## aqueous-phase deprotonation reaction [AuCl(H$_2$O)$_3$]²⁺ → [AuCl(OH)(H$_2$O)$_2$]⁺ + H⁺
ωB97M-V/SMD//B3LYP-D4 with 12 explicit outer waters plus a DLPNO-CCSD(T) correction found without them results
remark: the same calculation in ωB97M-V/SMD missed its lab check; the method's mean absolute error on like measurements is 1.9 log units
pK_a at 25 °C: -4.2

## aqueous equilibrium C6H5O7³⁻ ⇌ C6H4O7⁴⁻ + H⁺, ligand, in any protonation state: citrate
LC-ωPBE-D3(BJ)/SMD//B3LYP-D4 with no outer waters and a literature proton hydration energy results
remark: the same calculation in ωB97M-V/SMD missed its lab check; the method's mean absolute error on like measurements is 3.8 log units
pK_a at 25 °C: 31.7

## aqueous acid–base equilibrium C$_5$H$_6$N⁺ ⇌ H⁺ + C$_5$H$_5$N, ligand, in any protonation state: pyridine
DLPNO-CCSD(T)/CBS//B3LYP-D4 plus ωB97M-V/SMD solvation with no outer waters and a literature proton hydration energy results
remark: the same calculation in ωB97M-V/SMD missed its lab check; the method's mean absolute error on like measurements is 3.2 log units
pK_a at 25 °C: 4.3

## aqueous-phase deprotonation reaction [Ni(C$_3$H$_4$N$_2$)(H$_2$O)$_5$]²⁺ → [Ni(C$_3$H$_4$N$_2$)(OH)(H$_2$O)$_4$]⁺ + H⁺, ligand, in any protonation state: imidazole
PBE0-D3(BJ)/SMD//B3LYP-D4 with 12 explicit outer waters results
remark: the same calculation in ωB97M-V/SMD missed its lab check; the method's mean absolute error on like measurements is 2.2 log units
pK_a at 25 °C: 5.6